First-principles data

We ran DFT-r2SCAN on orthorhombic CoThSi$_{2}$ (Cmcm, orthorhombic) and found that its current spin polarization (I$_{maj}$ − I$_{min}$)/(I$_{maj}$ + I$_{min}$) is 0.0 %, its lowest Drude plasma frequency in any crystal direction is 2.52 eV, its largest principal plasma frequency is 4.82 eV, its resistivity–mean free path product is 14.8 10⁻¹⁶ Ω m², its ρλ figure of merit along the optimum axis is 10.9 10⁻¹⁶ Ω m² and its ρ × λ (worst-case axis) is 34.8 10⁻¹⁶ Ω m².

When monoclinic Sr$_{3}$Ge$_{2}$N$_{2}$ (P2$_{1}$/m, monoclinic) is calculated with DFT-PBEsol, the current spin polarization (I$_{maj}$ − I$_{min}$)/(I$_{maj}$ + I$_{min}$) is 0.0 % and the ω$_{p}$,max/ω$_{p}$,mid is 5.2.

We ran DFT-r2SCAN on Ca2RuO4 (Cmce) and found that its current spin polarization (I$_{maj}$ − I$_{min}$)/(I$_{maj}$ + I$_{min}$) is -100 %, its lowest Drude plasma frequency in any crystal direction is 0.40 eV, its largest principal plasma frequency is 3.14 eV, its resistivity–mean free path product is 32.9 10⁻¹⁶ Ω m², its ρλ figure of merit along the optimum axis is 22.1 10⁻¹⁶ Ω m² and its rms group velocity of electrons at the Fermi energy is 4.23 10⁵ m/s.

We ran r²SCAN+rVV10 on tetragonal RhMg$_{2}$ (I4/mmm, tetragonal) and found that its current spin polarization (I$_{maj}$ − I$_{min}$)/(I$_{maj}$ + I$_{min}$) is 0.0 %, its rms group velocity of electrons at the Fermi energy is 8.20 10⁵ m/s, its lowest Drude plasma frequency in any crystal direction is 5.09 eV, its resistivity–mean free path product is 13.1 10⁻¹⁶ Ω m², its ρλ figure of merit along the optimum axis is 10.5 10⁻¹⁶ Ω m² and its ρ × λ (worst-case axis) is 15.0 10⁻¹⁶ Ω m².

When monoclinic Ru$_{4}$Ni$_{16}$Ti$_{3}$P$_{6}$ (Cm, monoclinic) is calculated with DFT-r2SCAN, the current spin polarization (I$_{maj}$ − I$_{min}$)/(I$_{maj}$ + I$_{min}$) is 0.0 %, the lowest Drude plasma frequency in any crystal direction is 0.85 eV, the largest principal plasma frequency is 1.20 eV, the resistivity–mean free path product is 47.5 10⁻¹⁶ Ω m², the ρλ figure of merit along the optimum axis is 38.1 10⁻¹⁶ Ω m² and the ρ × λ (worst-case axis) is 70.9 10⁻¹⁶ Ω m².

When hexagonal Pb$_{3}$Lu$_{5}$ (P6$_{3}$/mcm, hexagonal) is calculated with r²SCAN+rVV10, the current spin polarization (I$_{maj}$ − I$_{min}$)/(I$_{maj}$ + I$_{min}$) is 0.0 %, the rms group velocity of electrons at the Fermi energy is 2.51 10⁵ m/s, the lowest Drude plasma frequency in any crystal direction is 1.55 eV, the resistivity–mean free path product is 45.1 10⁻¹⁶ Ω m², the ρλ figure of merit along the optimum axis is 31.0 10⁻¹⁶ Ω m² and the ρ × λ (worst-case axis) is 58.4 10⁻¹⁶ Ω m².

When orthorhombic SnPtSr (Pnma, orthorhombic) is calculated with r²SCAN+rVV10, the current spin polarization (I$_{maj}$ − I$_{min}$)/(I$_{maj}$ + I$_{min}$) is 0.0 %, the rms group velocity of electrons at the Fermi energy is 5.46 10⁵ m/s, the lowest Drude plasma frequency in any crystal direction is 2.91 eV, the resistivity–mean free path product is 23.8 10⁻¹⁶ Ω m², the ρλ figure of merit along the optimum axis is 19.4 10⁻¹⁶ Ω m² and the ρ × λ (worst-case axis) is 31.9 10⁻¹⁶ Ω m².

We ran r²SCAN+rVV10 on tetragonal In$_{4}$CdRb$_{2}$As (P4mm, tetragonal) and found that its current spin polarization (I$_{maj}$ − I$_{min}$)/(I$_{maj}$ + I$_{min}$) is 0.0 %, its rms group velocity of electrons at the Fermi energy is 8.09 10⁵ m/s, its lowest Drude plasma frequency in any crystal direction is 0.52 eV, its resistivity–mean free path product is 36.3 10⁻¹⁶ Ω m², its ρλ figure of merit along the optimum axis is 24.6 10⁻¹⁶ Ω m² and its ρ × λ (worst-case axis) is 728.9 10⁻¹⁶ Ω m².

When tetragonal Nb$_{6}$SrO (P4/nmm, tetragonal) is calculated with r²SCAN+rVV10, the current spin polarization (I$_{maj}$ − I$_{min}$)/(I$_{maj}$ + I$_{min}$) is 0.0 %, the rms group velocity of electrons at the Fermi energy is 3.52 10⁵ m/s, the lowest Drude plasma frequency in any crystal direction is 1.63 eV, the resistivity–mean free path product is 9.5 10⁻¹⁶ Ω m², the ρλ figure of merit along the optimum axis is 6.7 10⁻¹⁶ Ω m² and the ρ × λ (worst-case axis) is 63.8 10⁻¹⁶ Ω m².

When Na2PdH2 (I4/mmm) is calculated with DFT-r2SCAN, the current spin polarization (I$_{maj}$ − I$_{min}$)/(I$_{maj}$ + I$_{min}$) is 0.0 %.

We ran DFT-PBEsol on orthorhombic SnRuPa (Pnma, orthorhombic) and found that its current spin polarization (I$_{maj}$ − I$_{min}$)/(I$_{maj}$ + I$_{min}$) is 0.0 %.

We ran DFT-r2SCAN on CrB-type SrSi and found that its current spin polarization (I$_{maj}$ − I$_{min}$)/(I$_{maj}$ + I$_{min}$) is 0.0 %.

We ran r²SCAN+rVV10 on hexagonal IrY$_{3}$I$_{3}$ (P6$_{3}$/mcm, hexagonal) and found that its current spin polarization (I$_{maj}$ − I$_{min}$)/(I$_{maj}$ + I$_{min}$) is 0.0 %, its rms group velocity of electrons at the Fermi energy is 2.44 10⁵ m/s, its lowest Drude plasma frequency in any crystal direction is 0.91 eV, its resistivity–mean free path product is 59.7 10⁻¹⁶ Ω m², its ρλ figure of merit along the optimum axis is 27.2 10⁻¹⁶ Ω m² and its ρ × λ (worst-case axis) is 148.1 10⁻¹⁶ Ω m².

When trigonal PtTe$_{2}$ (P$\bar{3}$m1, trigonal) is calculated with DFT-r2SCAN, the current spin polarization (I$_{maj}$ − I$_{min}$)/(I$_{maj}$ + I$_{min}$) is 0.0 %, the lowest Drude plasma frequency in any crystal direction is 4.13 eV, the largest principal plasma frequency is 4.57 eV, the resistivity–mean free path product is 18.3 10⁻¹⁶ Ω m², the ρλ figure of merit along the optimum axis is 18.1 10⁻¹⁶ Ω m² and the ρ × λ (worst-case axis) is 18.9 10⁻¹⁶ Ω m².

We ran DFT-r2SCAN on tetragonal PbHg$_{2}$Pd$_{5}$ (P4/mmm, tetragonal) and found that its current spin polarization (I$_{maj}$ − I$_{min}$)/(I$_{maj}$ + I$_{min}$) is 0.0 %, its lowest Drude plasma frequency in any crystal direction is 1.91 eV, its largest principal plasma frequency is 2.52 eV, its resistivity–mean free path product is 41.6 10⁻¹⁶ Ω m², its ρλ figure of merit along the optimum axis is 35.2 10⁻¹⁶ Ω m² and its ρ × λ (worst-case axis) is 65.5 10⁻¹⁶ Ω m².

We ran r²SCAN+rVV10 on Y3Pb2Ge3 (Cmcm) and found that its current spin polarization (I$_{maj}$ − I$_{min}$)/(I$_{maj}$ + I$_{min}$) is 0.0 %, its rms group velocity of electrons at the Fermi energy is 5.24 10⁵ m/s, its lowest Drude plasma frequency in any crystal direction is 1.75 eV, its resistivity–mean free path product is 20.7 10⁻¹⁶ Ω m², its ρλ figure of merit along the optimum axis is 11.7 10⁻¹⁶ Ω m² and its ρ × λ (worst-case axis) is 67.3 10⁻¹⁶ Ω m².